formula, space group, system, method, remark, result
α-Al2O3, R-3c, "F on O's site next to Zn on Al's site, in its lowest form at each charge", DD-r2SCAN, its two charges lie on unlike sites or axes; not checked against measurements, "ε(0/2−) − Ev 8.89 eV; ∂(ε(0/-2) − E_VBM)/∂P 18 meV/GPa; pressure dependence of the (0/-2) level depth below EC, d(EC − ET)/dP 32 meV/GPa"
an extra Rh atom in amorphous SiOₓ with x = 1.5, -, mean over cells' lowest sites, r²SCAN, not checked against measurements; the glass is a bond-switching model, ε(+/0) − Ev 1.22 eV; ε(0/−) − Ev 1.63 eV
wurtzite GaN, P63mc, "Sn on Ga's site next to interstitial N, in its lowest form at each charge", r²SCAN, the pair may not be bound; not checked against measurements, "ε(2+/+) − Ev 0.81 eV; ∂(ε(+2/+1) − E_VBM)/∂P -10 meV/GPa; pressure dependence of the (+2/+1) level depth below EC, d(EC − ET)/dP 45 meV/GPa"
ordered Hf0.5Zr0.5O2, No. 2, "W substitutional on Hf (WHf), an ordered alloy", DD-RSH-CAM, "spin-orbit coupling matters here, and is left out; less sure for a partly filled d or f shell; the carriers may be the host's own; a charge may not be stable", ε(−/3−) − Ev 6.06 eV; Ec − ε(−/3−) 0.47 eV; ε(3−/4−) − Ev 6.14 eV; Ec − ε(3−/4−) 0.39 eV
InGaZnO4, P2/m, "Mg on Zn's site next to interstitial F, with its cations ordered, net spin 1 μB at charge 0 and 0 μB at charge -1", HSE, the same atoms are lower as another defect, ε(0/−) − Ev 0.92 eV; Ec − ε(0/−) 2.10 eV
ordered GeSe0.25S0.75, No. 2, "Si substitutional on S (SiS), an ordered alloy, on the 2i site with 3 Ge neighbours at a mean 2.44 Å", DD-RSH-CAM, may be too deep, ε(0/2−) − Ev 0.69 eV; Ec − ε(0/2−) 0.88 eV
hexagonal La2O3, No. 164, "C substitutional on La (CLa), net spin 3 μB at charge +4 and 2 μB at charge +3, in a metastable form at charge +3", DD-r2SCAN, it has rearranged away from the named sites; the same atoms are lower as another defect; the spin is unsure; the host itself traps this carrier about as well, ε(4+/3+) − Ev 0.87 eV; Ec − ε(4+/3+) 5.16 eV
diamond (C), -, "substitutional Na (NaC), net spin 0 μB at charge +1 and 1 μB at charge 0, in a metastable form at charge 0", HISS, the spin is unsure; may be a broken-symmetry spin state; this method missed its lab check, ε(+/0) − Ev 2.15 eV; Ec − ε(+/0) 3.87 eV